Calculated properties

Compound & Space group & System & Theory & Remark & Result \\
\hline
dissociation step [Fe(CH2N5)(H2O)5]⁺ = [Fe(CH2N5)(OH)(H2O)4] + H⁺ (aqueous) & - & ligand, in any protonation state: 5-aminotetrazolate & PBE0-D3(BJ)/SMD//B3LYP-D4 with 12 explicit outer waters & the same calculation in ωB97M-V/SMD missed its lab check; the method's mean absolute error on like measurements is 2.2 log units & acid dissociation constant (pKa) at 25 °C 7.5 \\
unmodified RuAl (110) surface & - & ordered monolayer of the sulfonic acid C8H18O3S (R-SO3H → RSO3* + ½ H2, R = octyl), molecules packed at 3.19 per nm², 2 to a cell & r2SCAN+rVV10 on rev-vdW-DF2 geometries & not checked against measurements; r2SCAN+rVV10's magnetism here may be an artefact & per-molecule reaction energy ΔEr (from the uncoated surface and gaseous reactant, ΔEr < 0 favorable) -2.29 eV; work function of the surface without the monolayer 4.81 eV \\
α-tin(II) oxide & P4/nmm, #129 & yttrium-on-tin substitution complexed with an yttrium-on-tin substitution, charge 0, atom: Y with 5 O at 2.10 to 2.26 Å, part of the defect & PBEsol ΔSCF on r2SCAN geometries & such values missed their lab check, which had only other elements; less sure, as charge may have moved towards the hole & Y 3d core-level shift with respect to Y_Sn in the +1 charge state -0.85 eV \\
non-crystalline As2Se3 & - & reaction Se-Se + H2 → Se-H + H-Se of one molecule with one Se-Se bond, at a representative 2.36 Å bond whose attacked Se binds 1 Se and 1 As and whose leaving Se binds 1 Se and 1 As at 108° to the bond & r2SCAN+rVV10 & this method missed its lab check on reaction energies; a learned potential made the glass & overall reaction energy from the free gas molecule and guest-free glass to the product (negative if downhill) 0.15 eV \\
hydroxylated monoclinic HfO2(-111) (2.3 terminal and 2.3 bridging OH per nm²) with OH replaced by Cl at 0.8 per nm² & - & recoil ejection of Hf from the surface, kick along the outward normal to the Hf atom, which has 6 Hf-O and 1 Hf-Cl bonds to the surface and lies 1.91 Å below the highest atom, 1.31 nm² cell at 0 K, one trajectory after a recoil of 23.75 eV, the departing fragment being the kicked atoms with any ligands that hung on them, less any that have broken away & r2SCAN molecular dynamics & - & spin moment integrated in the departing fragment's atomic spheres at 10.3 fs 0.00 μB; spin moment integrated in the departing fragment's atomic spheres at 20.8 fs 0.00 μB; spin moment integrated in the departing fragment's atomic spheres at 32.8 fs 0.00 μB; spin moment integrated in the departing fragment's atomic spheres at 46.3 fs 0.00 μB; spin moment integrated in the departing fragment's atomic spheres at 64.3 fs 0.00 μB; spin moment integrated in the departing fragment's atomic spheres at 86.8 fs 0.00 μB \\
reaction Al(EtCp)Cl2* → AlCl2* + (EtCp)* on Al/Co-terminated CoAl(110) & - & - & harmonic transition-state theory on optB88-vdW//rev-vdW-DF2 & the same calculation in rev-vdW-DF2 missed its lab check on barriers; an adsorbate's ring lies on the surface, and has nearly left its metal; the program warned about an electronic state & log10 k_fwd (s⁻¹) at 200 °C 7.6; log10 k_fwd (s⁻¹) at 300 °C 8.6; log10 k_fwd (s⁻¹) at 400 °C 9.4 \\
carbon & Fd-3m, #227 & substitutional beryllium, charge -1, spin 1/2, about C3v symmetry, nucleus: C with 4 C at 1.50 to 1.55 Å, 1.5 Å from the atom with the most spin, mean of 3 alike & HSE06 & - & ¹³C isotropic hyperfine parameter a_iso -11.2 MHz; dipolar ¹³C hyperfine coupling constant T (A∥ = a_iso + 2T) 2.27 MHz; integrated spin magnetization in the atom's Voronoi volume 0.006 electrons; PAW-sphere s spin population of the atom -0.002 electrons; p-orbital spin population in the atom's PAW sphere -0.002 electrons \\
amorphous SiO2 with 4.1 OH per nm² & - & etch step (*O)3SiF + HBr(g) → (*O)2SiBrF + *OH (HBr breaking the Si-O back bond), at the Si that starts bonded to F at 1.58, O at 1.60, O at 1.61 and O at 1.63 Å, whose 1.63 Å bond breaks, 1.45 nm² cell & HSE06-D3(BJ)//r2SCAN+rVV10 with a CCSD(T) cluster correction & r2SCAN+rVV10 missed its lab check on barriers; one patch of a glass that a learned potential made; one site of one small amorphous model; the reference surface relaxed to a lower form; the surface is metastable, as it has a lower form & ΔE‡ relative to the adsorbed reactants 1.49 eV; ΔETS vs. isolated reactants 1.17 eV; reverse activation energy 1.70 eV; overall energy barrier (largest rise from any state to a later one) 1.49 eV \\
SiBr2N(CH3)2 adsorbed on the (131) surface of C54-phase TiSi2 with mixed Si/Ti termination (lattice parameters a < b < c) & - & - & optB88-vdW//rev-vdW-DF2 & the same calculation in rev-vdW-DF2 missed its lab check; a bond is so stretched that an adsorbate may be little more than its pieces; some starts fell apart, so it may be short-lived & formation energy relative to CH4(g), NH3(g), SiH4(g), HBr(g) and H2(g) -2.74 eV \\
amorphous Al2O3 surface with OH at an areal density of 7.2 nm⁻² & - & Si atom (bonded to 3 O and C) of intact adsorbed (3-aminopropyl)triethoxysilane, adsorbed at an areal density of 0.45/nm² & PBEsol ΔSCF on r2SCAN+rVV10 geometries & its lab check passed, but had no case like this; one small patch, and a learned potential made the glass; the surface is metastable, as it has a lower form & Si 2p3/2 BE (vs. E_vac of the adsorbate-free surface, one-point calibration to experiment) 107.00 eV \\
N on Si's site near the interface of pseudomorphic Si0.5Ge0.5 on Si(001) & - & in the silicon, 3.1 Å away from interface 1 & TASK & one site in one model; one charge is only metastable; the same calculation in HSE06 missed its lab check & +1/0 CTL relative to the Si0.5Ge0.5 VBM -0.34 eV \\
tetragonal strontium titanium trioxide & - & cadmium-on-titanium substitution, spin-1/2 center with charge -1 and roughly C1 symmetry & DD-PBE0 on HSE06 geometries & this charge is never the stable one; some of the distortion may be the host's own & net unpaired spin on all cadmium atoms combined 0.03 electrons; net unpaired spin on all oxygen atoms combined 1.02 electrons; net unpaired spin on all strontium atoms combined -0.01 electrons; net unpaired spin on all titanium atoms combined -0.04 electrons \\
Ir(111) with one fcc-bound O atom per four top-layer Ir atoms (2×2 periodicity) & - & surface O atom (bonded to 3 Ir, and to Ge of the adsorbate; 0.1 Å above the adsorbate-free surface's top heavy atom) beside intact adsorbed GeCl4, adsorbed at an areal density of 0.98/nm² & r2SCAN+rVV10 & at best metastable, as a reacted form is lower & O-Ir bond length (min) 2.09 Å; d_max(O–Ir) 2.18 Å; O–Ge bond length to the adsorbate 1.93 Å \\
GaN(10-10) carrying 2.0 × 10¹⁴ HF cm⁻² on a termination of one OH per top Ga and one H per top N & - & 0.99 nm² supercell & HSE06//r2SCAN+rVV10 & a rebuilt layer, which a real surface needn't reach & surface-modification-induced change in vacuum level relative to the electrostatic potential at the slab center -0.39 eV \\
a single Cl adatom on bare InP(110) & - & - & rev-vdW-DF2 & the same calculation in r2SCAN+rVV10 missed its lab check on barriers & lowest-barrier direction's hop activation energy 0.237 eV \\
In-site-doped In2O3 (Ia-3) with [Mn]/([Mn] + [In]) = 3.12% (9.5×10²⁰ cm⁻³) & - & neutral dopants periodically arranged on sites of symmetry 2 with 6-fold oxygen coordination, undoped lattice constants from r2SCAN, SOC omitted & TASK on r2SCAN geometries & not checked against measurements; another form is close in energy, and other methods may prefer it & doping-induced valence band edge shift (aligned at the host cores) 0.028 eV; remaining spectral weight at the top of the valence band 94 %; Mn-projected weight of the valence-band edge 4.2 %; minority-minus-majority spin splitting of the valence band maximum (VBM) -0.005 eV; dopant-induced CB edge shift (host-core reference) 0.071 eV; spectral weight retained by the conduction band edge 99 % \\